[PBEsol] ordered CoPt₄Zn₀.₅Cd₀.₅ (I4/mmm), pressure: 10 GPa: mean atomic volume = 13.9 Å3/atom
[PET-OMat-S (machine-learned potential)] HgAl2PbBr4 (C2/m): mean atomic volume = 34.5 Å3/atom